First-principles data

Task: estimate the GGA-PBEsol result for Cu2Pt (Cmcm, #63).
Answer: electron-phonon coupling strength λ 0.103 and 300 K electron mean free path 33.67 nm

Task: estimate the r²SCAN result for NbZn (P21/m, #11).
Answer: electron-phonon coupling strength λ 0.459 and 300 K electron mean free path 5.140 nm

Task: estimate the r²SCAN result for Hf2RuRh (Fm-3m, #225).
Answer: electron-phonon coupling strength λ 0.572 and 300 K electron mean free path 4.797 nm

Q: What does GGA-PBEsol give for LaIn2 (Imma, #74)?
A: The electron-phonon coupling strength λ is 0.447 and the 300 K electron mean free path is 3.508 nm.

Q: What does GGA-PBEsol give for MoCu3 (Pmm2)?
A: The electron-phonon coupling strength λ is 0.624 and the 300 K electron mean free path is 3.798 nm.

Q: What does GGA-PBEsol give for ordered Zr0.75Ti0.25N (Pmm2, #25)?
A: The electron-phonon coupling strength λ is 0.346 and the 300 K electron mean free path is 9.171 nm.

Q: What does r²SCAN give for Sc2PdCuAl4 (Amm2) (on the lattice of Y2PdCuAl4)?
A: The electron-phonon coupling strength λ is 0.252 and the 300 K electron mean free path is 8.984 nm.

Task: estimate the r²SCAN result for Zr2HfN3 (Immm, #71) (at the lattice parameters of Zr2NbN3).
Answer: electron-phonon coupling strength λ 0.795 and 300 K electron mean free path 5.148 nm

Task: estimate the GGA-PBEsol result for ZrNbAlC (P-3m1, #164) (remark: doubtful).
Answer: electron-phonon coupling strength λ 0.236

Q: What does r²SCAN give for LaCu5 (F-43m)?
A: The electron-phonon coupling strength λ is 0.338 and the 300 K electron mean free path is 6.795 nm.

Task: estimate the r²SCAN result for Ta3MoAsP3 (Amm2, #38).
Answer: electron-phonon coupling strength λ 0.238 and 300 K electron mean free path 8.807 nm

Task: estimate the r²SCAN result for Sc4CS2 (Cmmm, #65).
Answer: electron-phonon coupling strength λ 0.265 and 300 K electron mean free path 7.290 nm

Q: What does r²SCAN give for Zr6PtAg (Pm-3)?
A: The electron-phonon coupling strength λ is 0.840 and the 300 K electron mean free path is 1.977 nm.

Task: estimate the r²SCAN result for TaIr (Pnma, #62).
Answer: electron-phonon coupling strength λ 0.394 and 300 K electron mean free path 4.869 nm

Task: estimate the r²SCAN result for NbP2 (Immm, #71) (remark: doubtful).
Answer: electron-phonon coupling strength λ 0.201 and 300 K electron mean free path 10.58 nm

Q: What does r²SCAN give for SrYIr4 (F-43m) (remark: doubtful)?
A: The electron-phonon coupling strength λ is 2.580 and the 300 K electron mean free path is 1.209 nm.

Task: estimate the r²SCAN result for Zr6CuAg (Pm-3, #200).
Answer: electron-phonon coupling strength λ 1.156 and 300 K electron mean free path 1.649 nm

Q: What does GGA-PBEsol give for infinite-layer SrCuO2 (P4/mmm, #123) (+1.2% uniaxial deformation along [110])?
A: The electron-phonon coupling strength λ is 0.146 and the 300 K electron mean free path is 20.23 nm.

Q: What does GGA-PBEsol give for VRh (Cmmm, #65)?
A: The electron-phonon coupling strength λ is 0.307 and the 300 K electron mean free path is 6.769 nm.

Q: What does r²SCAN give for NbMoAgAl5 (Pmm2, #25)?
A: The electron-phonon coupling strength λ is 0.199 and the 300 K electron mean free path is 8.194 nm.

Q: What does r²SCAN give for MoNiGa (Imma)?
A: The electron-phonon coupling strength λ is 0.353 and the 300 K electron mean free path is 5.274 nm.

Q: What does GGA-PBEsol give for ordered Zr0.5Ti0.5Si (Pmc21, #26)?
A: The electron-phonon coupling strength λ is 0.134 and the 300 K electron mean free path is 14.53 nm.

Task: estimate the r²SCAN result for B2 PdCu (Pm-3m).
Answer: electron-phonon coupling strength λ 0.100 and 300 K electron mean free path 34.44 nm

Q: What does r²SCAN give for Nb2Al (Fmmm, #69)?
A: The electron-phonon coupling strength λ is 0.624 and the 300 K electron mean free path is 5.180 nm.

Task: estimate the r²SCAN result for LaRu (Pm-3m, #221).
Answer: electron-phonon coupling strength λ 0.583 and 300 K electron mean free path 4.836 nm

Q: What does r²SCAN give for MgSc2Ir (Fm-3m)?
A: The electron-phonon coupling strength λ is 0.484 and the 300 K electron mean free path is 3.013 nm.

Q: What does r²SCAN give for LaPdGa (Imm2, #44)?
A: The electron-phonon coupling strength λ is 0.557 and the 300 K electron mean free path is 3.886 nm.

Q: What does GGA-PBEsol give for La2AuGe (Amm2) (on the lattice of La2RhGe)?
A: The electron-phonon coupling strength λ is 0.782 and the 300 K electron mean free path is 2.476 nm.

Q: What does r²SCAN give for W2TaSi6 (Fmmm, #69)?
A: The electron-phonon coupling strength λ is 0.233 and the 300 K electron mean free path is 12.74 nm.

Q: What does GGA-PBEsol give for Ru2Rh (C2/c, #15)?
A: The electron-phonon coupling strength λ is 0.379 and the 300 K electron mean free path is 7.666 nm.

Task: estimate the GGA-PBEsol result for HfVW2 (F-43m) (on the lattice of NbVW2).
Answer: electron-phonon coupling strength λ 0.545 and 300 K electron mean free path 5.239 nm

Q: What does r²SCAN give for AgCuAl2 (Pmm2, #25) (at the lattice parameters of AgCuZn2)?
A: The electron-phonon coupling strength λ is 0.218 and the 300 K electron mean free path is 22.77 nm.